DFT results

amorphous InGaZnO4, Zn atom (neighbours O at 1.90, 1.97 and 2.03 Å; H at 1.71 Å; nearest metal Ga at 2.93 Å; 1.71 Å from the defect) at an O vacancy holding two H (charge 0; as two H on metals; the missing O was bonded to 2 In, 1 Ga and 1 Zn; nearest metals In at 2.1 Å, Zn at 2.2 Å, Ga at 2.3 Å, In at 2.6 Å and Zn at 3.0 Å); HSE06 ΔSCF on r2SCAN geometries (remark: not checked against measurements; a learned potential made the glass); Zn 2p XPS binding energy shift vs. the mean over Zn atoms in the defect-free film: 0.26 eV